Calculated properties

Formula & Case & Functional & Remark & Result \\
\hline
underdense amorphous InGaZnO4 of density 5.24 g/cm³ & In atom (neighbours O at 2.07, 2.07, 2.13, 2.18 and 2.25 Å; nearest metal Ga at 2.92 Å; 4.97 Å from the defect) at an O vacancy (charge +1; the missing O was bonded to 1 In and 2 Zn; nearest metals Zn at 2.0 Å, In at 2.2 Å, Zn at 2.9 Å, Ga at 3.1 Å and Ga at 3.3 Å) & r²SCAN & a learned potential made the glass; it may ionize in a larger cell; this form is never the stable one in HSE06 & net s spin on the atom (in its PAW sphere) 0.008 electrons; net p spin on the atom (in its PAW sphere) 0.001 electrons; net d spin on the atom (in its PAW sphere) 0.000 electrons \\
a-InGaZnO (In:Ga:Zn = 1:2:1) & In atom (neighbours O at 2.05, 2.14, 2.15, 2.18 and 2.35 Å; nearest metal Zn at 2.98 Å; 7.22 Å from the defect) at an O vacancy holding one H (charge 0; as H on metal; the missing O was bonded to 1 In, 1 Ga and 1 Zn; nearest metals In at 2.0 Å, Zn at 2.1 Å, Ga at 2.5 Å, Ga at 3.2 Å and Zn at 3.5 Å) & HSE06 on r2SCAN geometries & a learned potential made the glass; this form is never the stable one in HSE06 & net s spin on the atom (in its PAW sphere) 0.001 electrons; net p spin on the atom (in its PAW sphere) 0.001 electrons; net d spin on the atom (in its PAW sphere) 0.000 electrons \\
amorphous gallium zinc oxide with an atomic Ga:Zn ratio of 2:1 & Ga atom (neighbours O at 1.87, 1.91 and 1.95 Å; nearest metal Ga at 3.17 Å; 1.51 Å from the defect) with the most spin in its sphere at an O vacancy (charge +1; the missing O was bonded to 2 Ga and 1 Zn; nearest metals Ga at 1.5 Å, Zn at 2.3 Å, Ga at 2.4 Å, Ga at 3.0 Å and Ga at 3.1 Å) & r²SCAN & a learned potential made the glass; this form is never the stable one in HSE06 & net s spin on the atom (in its PAW sphere) 0.159 electrons; net p spin on the atom (in its PAW sphere) 0.112 electrons; net d spin on the atom (in its PAW sphere) 0.004 electrons \\
amorphous In-Ga oxide (In:Ga = 1:5) & Ga atom (neighbours O at 1.83, 1.84, 1.87 and 1.91 Å; nearest metal Ga at 3.07 Å; 4.69 Å from the defect) at an O vacancy (charge +1; the missing O was bonded to 3 Ga; nearest metals Ga at 1.7 Å, Ga at 1.9 Å, Ga at 2.3 Å, In at 3.5 Å and Ga at 3.7 Å) & HSE06 on r2SCAN geometries & a learned potential made the glass; this form is never the stable one in HSE06 & net s spin on the atom (in its PAW sphere) 0.002 electrons; net p spin on the atom (in its PAW sphere) 0.002 electrons; net d spin on the atom (in its PAW sphere) 0.001 electrons \\
a-InGaZnO (In:Ga:Zn = 1:3:2) & H atom (nearest O at 0.990 and 2.41 Å; its O has Ga at 1.96 Å (which has 5 O), In at 2.18 Å (6 O), Zn at 2.29 Å (5 O)) at an O vacancy holding two H (charge +1; as one H on metal and a hydroxyl; the missing O was bonded to 2 Ga and 2 Zn; nearest metals Zn at 1.7 Å, Ga at 1.9 Å, Ga at 2.3 Å, Zn at 2.5 Å and Ga at 3.4 Å) & LAK on r2SCAN geometries & a learned potential made the glass; it may ionize in a larger cell; this form is never the stable one in HSE06 & net s spin on the atom (in its PAW sphere) -0.004 electrons \\
amorphous gallium zinc oxide with an atomic Ga:Zn ratio of 1:5 & O atom (neighbours Ga at 1.83 Å (which has 4 O), Zn at 1.91 Å (2 O), Zn at 1.95 Å (4 O); 3.79 Å from the defect) at an O vacancy holding one H (charge 0; as H on metal; the missing O was bonded to 4 Zn; nearest metals Zn at 1.7 Å, Zn at 2.1 Å, Zn at 2.2 Å, Zn at 2.7 Å and Ga at 3.2 Å) & r²SCAN & a learned potential made the glass; it may ionize in a larger cell; this form is never the stable one in HSE06 & net s spin on the atom (in its PAW sphere) 0.008 electrons; net p spin on the atom (in its PAW sphere) 0.025 electrons \\
amorphous In-Ga-Zn oxide (In:Ga:Zn = 1:1:2) & O atom (neighbours In at 2.06 Å (which has 5 O), In at 2.10 Å (4 O), In at 2.13 Å (6 O); 3.39 Å from the defect) at an O vacancy (charge +1; the missing O was bonded to 3 In and 1 Zn; nearest metals Zn at 1.9 Å, In at 2.1 Å, In at 2.4 Å, In at 2.7 Å and Zn at 3.6 Å) & HSE06 on r2SCAN geometries & a learned potential made the glass; it may ionize in a larger cell; this form is never the stable one in HSE06 & net s spin on the atom (in its PAW sphere) 0.007 electrons; net p spin on the atom (in its PAW sphere) 0.057 electrons \\
amorphous Ga2O3 & Ga atom (neighbours O at 1.86, 1.88 and 1.88 Å; nearest metal Ga at 3.08 Å; 1.76 Å from the defect) with the most spin in its sphere at an O vacancy (charge +1; the missing O was bonded to 4 Ga; nearest metals Ga at 1.8 Å, Ga at 2.2 Å, Ga at 2.2 Å, Ga at 2.3 Å and Ga at 3.4 Å) & r²SCAN & a learned potential made the glass; this form is never the stable one in HSE06 & net s spin on the atom (in its PAW sphere) 0.152 electrons; net p spin on the atom (in its PAW sphere) 0.129 electrons; net d spin on the atom (in its PAW sphere) 0.003 electrons \\
amorphous gallium zinc oxide with an atomic Ga:Zn ratio of 1:1 & Zn atom (neighbours O at 1.98, 2.01 and 2.09 Å; nearest metal Zn at 2.73 Å; 1.57 Å from the defect) with the most spin in its sphere at an O vacancy (charge +1; the missing O was bonded to 1 Ga and 2 Zn; nearest metals Zn at 1.6 Å, Zn at 2.0 Å, Ga at 2.8 Å, Ga at 3.2 Å and Ga at 3.4 Å) & LAK on r2SCAN geometries & a learned potential made the glass; this form is never the stable one in HSE06 & net s spin on the atom (in its PAW sphere) 0.142 electrons; net p spin on the atom (in its PAW sphere) 0.077 electrons; net d spin on the atom (in its PAW sphere) -0.011 electrons \\
amorphous indium zinc oxide with an atomic In:Zn ratio of 1:2 & Zn atom (neighbours O at 1.96, 2.00, 2.02 and 2.06 Å; H at 1.80 Å; nearest metal In at 3.01 Å; 1.8 Å from the defect) at interstitial H (charge 0; as H on metal; nearest metals Zn at 1.7 Å, Zn at 1.8 Å, Zn at 2.9 Å, In at 3.1 Å and Zn at 3.2 Å) & LAK on r2SCAN geometries & a learned potential made the glass; this form is never the stable one in HSE06 & net s spin on the atom (in its PAW sphere) -0.008 electrons; net p spin on the atom (in its PAW sphere) -0.001 electrons; net d spin on the atom (in its PAW sphere) 0.058 electrons \\
amorphous In-Zn oxide (In:Zn = 1:5) & Zn atom (neighbours O at 1.90, 1.91 and 1.96 Å; H at 1.71 Å; nearest metal Zn at 3.01 Å; 1.71 Å from the defect) at an O vacancy holding two H (charge +1; as two H on metals; the missing O was bonded to 4 Zn; nearest metals Zn at 1.8 Å, Zn at 1.9 Å, Zn at 2.3 Å, Zn at 2.4 Å and Zn at 3.1 Å) & HSE06 on r2SCAN geometries & a learned potential made the glass; the structure isn't a minimum in HSE06; this form is never the stable one in HSE06 & net s spin on the atom (in its PAW sphere) -0.004 electrons; net p spin on the atom (in its PAW sphere) 0.027 electrons; net d spin on the atom (in its PAW sphere) 0.045 electrons \\
a-InGaZnO (In:Ga:Zn = 3:1:1) & In atom (neighbours O at 2.10, 2.14, 2.16, 2.31, 2.37 and 2.38 Å; nearest metal In at 3.34 Å; 4.77 Å from the defect) at an O vacancy (charge +1; the missing O was bonded to 3 In and 1 Ga; nearest metals Ga at 1.7 Å, In at 2.2 Å, In at 2.5 Å, In at 2.9 Å and In at 3.4 Å) & r²SCAN & a learned potential made the glass; this form is never the stable one in HSE06 & net s spin on the atom (in its PAW sphere) 0.002 electrons; net p spin on the atom (in its PAW sphere) 0.001 electrons; net d spin on the atom (in its PAW sphere) 0.001 electrons \\
amorphous In-Ga-Zn oxide (In:Ga:Zn = 1:3:6) & Zn atom (neighbours O at 1.97, 1.99, 2.00 and 2.03 Å; nearest metal Zn at 2.82 Å; 2.4 Å from the defect) at an O vacancy (charge +1; the missing O was bonded to 2 Ga and 1 Zn; nearest metals Ga at 1.1 Å, Ga at 2.1 Å, Zn at 2.4 Å, Zn at 3.1 Å and Zn at 3.6 Å) & LAK on r2SCAN geometries & a learned potential made the glass; this form is never the stable one in HSE06 & net s spin on the atom (in its PAW sphere) -0.002 electrons; net p spin on the atom (in its PAW sphere) -0.002 electrons; net d spin on the atom (in its PAW sphere) 0.001 electrons \\
amorphous In-Ga-Zn oxide (In:Ga:Zn = 5:1:6) & O atom (neighbours In at 2.05 Å (which has 3 O), In at 2.10 Å (6 O), In at 2.19 Å (6 O); 3.58 Å from the defect) at an O vacancy holding one H (charge 0; as H on metal; the missing O was bonded to 2 In and 2 Zn; nearest metals In at 2.0 Å, Zn at 2.0 Å, In at 2.2 Å, Zn at 2.7 Å and Ga at 3.6 Å) & LAK on r2SCAN geometries & a learned potential made the glass; this form is never the stable one in HSE06 & net s spin on the atom (in its PAW sphere) 0.004 electrons; net p spin on the atom (in its PAW sphere) 0.069 electrons \\
amorphous indium gallium oxide with an atomic In:Ga ratio of 3:1 & Ga atom (neighbours O at 1.83, 1.84 and 1.88 Å; nearest metal In at 3.14 Å; 1.79 Å from the defect) with the most spin in its sphere at an O vacancy (charge +1; the missing O was bonded to 2 In and 1 Ga; nearest metals Ga at 1.8 Å, In at 2.1 Å, In at 2.7 Å, In at 2.9 Å and In at 3.7 Å) & r²SCAN & a learned potential made the glass; this form is never the stable one in HSE06 & net s spin on the atom (in its PAW sphere) 0.093 electrons; net p spin on the atom (in its PAW sphere) 0.104 electrons; net d spin on the atom (in its PAW sphere) 0.006 electrons \\
a-InGaZnO (In:Ga:Zn = 3:1:2) & O atom (neighbours Zn at 2.04 Å (which has 5 O), Zn at 2.05 Å (5 O), In at 2.12 Å (3 O), In at 2.20 Å (6 O); 2.85 Å from the defect) at an O vacancy holding one H (charge 0; as H on metal; the missing O was bonded to 3 In; nearest metals In at 2.0 Å, In at 2.2 Å, In at 2.4 Å, Zn at 3.4 Å and Zn at 3.5 Å) & r²SCAN & a learned potential made the glass; it may ionize in a larger cell; this form is never the stable one in HSE06 & net s spin on the atom (in its PAW sphere) 0.005 electrons; net p spin on the atom (in its PAW sphere) 0.042 electrons \\
amorphous gallium zinc oxide with an atomic Ga:Zn ratio of 1:2 & Ga atom (neighbours O at 1.79, 1.81, 1.85 and 1.91 Å; nearest metal Zn at 2.78 Å; 3.56 Å from the defect) at an O vacancy (charge +1; the missing O was bonded to 2 Ga and 2 Zn; nearest metals Ga at 1.7 Å, Zn at 2.4 Å, Zn at 2.7 Å, Ga at 2.9 Å and Zn at 3.3 Å) & r²SCAN & a learned potential made the glass; it may ionize in a larger cell; this form is never the stable one in HSE06 & net s spin on the atom (in its PAW sphere) 0.002 electrons; net p spin on the atom (in its PAW sphere) 0.001 electrons; net d spin on the atom (in its PAW sphere) 0.001 electrons \\
amorphous indium zinc oxide with an atomic In:Zn ratio of 1:1 & In atom (neighbours O at 2.05, 2.07, 2.11 and 2.20 Å; H at 2.07 Å; nearest metal Zn at 3.05 Å; 2.07 Å from the defect) at interstitial H (charge 0; as H on metal; nearest metals Zn at 1.7 Å, In at 2.1 Å, In at 2.4 Å, In at 3.0 Å and In at 3.3 Å) & HSE06 on r2SCAN geometries & a learned potential made the glass; the structure isn't a minimum in HSE06; this form is never the stable one in HSE06 & net s spin on the atom (in its PAW sphere) -0.007 electrons; net p spin on the atom (in its PAW sphere) 0.000 electrons; net d spin on the atom (in its PAW sphere) 0.011 electrons \\
a-InGaZnO (In:Ga:Zn = 1:1:4) & O atom (neighbours Ga at 1.84 Å (which has 4 O), Zn at 1.86 Å (3 O), In at 2.14 Å (5 O); 2.74 Å from the defect) at an O vacancy (charge +1; the missing O was bonded to 1 In and 3 Zn; nearest metals Zn at 1.7 Å, Zn at 1.7 Å, Zn at 1.9 Å, In at 2.4 Å and Ga at 3.6 Å) & LAK on r2SCAN geometries & a learned potential made the glass; this form is never the stable one in HSE06 & net s spin on the atom (in its PAW sphere) 0.004 electrons; net p spin on the atom (in its PAW sphere) 0.050 electrons \\
a-InGaZnO (In:Ga:Zn = 2:3:1) & Ga atom (neighbours O at 1.78, 1.82 and 1.91 Å; nearest metal In at 3.09 Å; 1.77 Å from the defect) at an O vacancy (charge +1; the missing O was bonded to 2 In and 1 Ga; nearest metals In at 1.7 Å, Ga at 1.8 Å, In at 2.5 Å, Ga at 2.9 Å and Zn at 3.0 Å) & r²SCAN & a learned potential made the glass; this form is never the stable one in HSE06 & net s spin on the atom (in its PAW sphere) 0.037 electrons; net p spin on the atom (in its PAW sphere) 0.069 electrons; net d spin on the atom (in its PAW sphere) 0.014 electrons \\
amorphous indium gallium oxide with an atomic In:Ga ratio of 1:2 & In atom (neighbours O at 2.10, 2.12, 2.13, 2.16, 2.23 and 2.42 Å; nearest metal In at 3.08 Å; 6.12 Å from the defect) at an O vacancy (charge +1; the missing O was bonded to 1 In and 2 Ga; nearest metals Ga at 1.7 Å, In at 1.9 Å, Ga at 2.3 Å, In at 2.7 Å and Ga at 3.5 Å) & LAK on r2SCAN geometries & a learned potential made the glass; this form is never the stable one in HSE06 & net s spin on the atom (in its PAW sphere) 0.003 electrons; net p spin on the atom (in its PAW sphere) 0.001 electrons; net d spin on the atom (in its PAW sphere) 0.000 electrons \\